Crystal & Symmetry & Functional & Second-order elastic constant C$_{33}$ [GPa] & Second-order elastic constant C$_{44}$ [GPa] & Poisson's ratio ν$_H$ in the Hill approximation & Vickers hardness (empirical model) [GPa] & Longitudinal sound velocity v$_l$ (polycrystalline) [km s⁻¹] & Polycrystalline transverse sound velocity [km s⁻¹] \\
\hline
B4N2PAs & P3m1 & GFN1-xTB (tight binding) & 601.6 & 131.9 & 0.210 & 23.02 & 10.29 & 6.235 \\